First-principles data

Task: estimate the GGA-PBEsol result for PtPd4CoSi3 in Pm (+4.5% shear strain between [001] and [010]).
Answer: mean distance to the nearest neighbour 2.405 Å, shortest distance from Pt to its first shell of neighbours 2.532 Å and longest distance from Pt to its first shell of neighbours 2.884 Å

Q: What does GGA-PBEsol give for O3 Sc1 Y1 in R3c (lattice parameters set to ScBiO3 values)?
A: The mean distance to the nearest neighbour is 2.147 Å and the mean distance from the Y site to its 6 nearest neighbours is 2.324 Å.

Task: estimate the GGA-PBEsol result for an atomically thin sheet of In1 Sb1 Se2 Te1.
Answer: mean distance to the nearest neighbour 2.830 Å, height between the outermost atoms 6.613 Å, lattice constant a 4.081 Å and mean distance from the In site to its 6 nearest neighbours 2.878 Å

Task: estimate the GGA-PBEsol result for rutile MoO2 in P42/mnm (lattice parameters set to PtO2 values).
Answer: mean distance to the nearest neighbour 1.961 Å and mean distance from the Mo site to its 6 nearest neighbours 2.001 Å

Task: estimate the GGA-PBEsol result for Fe1 Sb1 in Cmcm (under biaxial strain of +1% in the (001) plane, other dimensions fixed).
Answer: mean distance to the nearest neighbour 2.552 Å, shortest distance from Fe to its first shell of neighbours 2.489 Å and longest distance from Fe to its first shell of neighbours 2.618 Å

Task: estimate the r²SCAN+D3(BJ) result for Mo1 Nb1 S5 Te3 W2 in Pm (under biaxial strain of -3% in the (001) plane, other dimensions fixed).
Answer: mean distance to the nearest neighbour 2.482 Å, shortest distance from Nb to its first shell of neighbours 2.397 Å and longest distance from Nb to its first shell of neighbours 2.397 Å

Q: What does GGA-PBEsol give for Lu1 O14 Sc5 Ta2 in C2 (under biaxial strain of +3.6% in the (001) plane, other dimensions fixed)?
A: The mean distance to the nearest neighbour is 2.031 Å, the shortest distance from O to its first shell of neighbours is 1.914 Å and the longest distance from O to its first shell of neighbours is 2.412 Å.

Q: What does GGA-PBE give for Nb5 P6 Ta1 in Imm2 (under biaxial strain of +2.4% in the (010) plane, other dimensions fixed)?
A: The mean distance to the nearest neighbour is 2.578 Å, the shortest distance from Ta to its first shell of neighbours is 2.572 Å and the longest distance from Ta to its first shell of neighbours is 2.585 Å.

Q: What does GGA-PBEsol give for Li2PNO2 in Cmc21 (+3% biaxial strain in the (010) plane, other dimensions held)?
A: The mean distance to the nearest neighbour is 1.716 Å, the shortest distance from P to its first shell of neighbours is 1.565 Å and the longest distance from P to its first shell of neighbours is 1.652 Å.

Task: estimate the GGA-PBE result for an atomically thin sheet of Bi2 Ge1 Te4 (isotropic in-plane strain of +1.5%).
Answer: mean distance to the nearest neighbour 3.052 Å, height between the outermost atoms 11.17 Å, shortest distance from Ge to its first shell of neighbours 2.876 Å and longest distance from Ge to its first shell of neighbours 2.876 Å

Q: What does GGA-PBEsol give for an atomically thin sheet of ordered W0.5Mo0.5Te2 (isotropic in-plane strain of -0.75%)?
A: The mean distance to the nearest neighbour is 2.717 Å, the height between the outermost atoms is 4.150 Å, the shortest distance from Mo to its first shell of neighbours is 2.680 Å and the longest distance from Mo to its first shell of neighbours is 2.815 Å.

Task: estimate the GGA-PBEsol result for Ge1 Pb1 S1 Te1 in Pmm2 (lattice parameters set to PbSnSTe values).
Answer: mean distance to the nearest neighbour 2.814 Å and mean distance from the Ge site to its 6 nearest neighbours 3.088 Å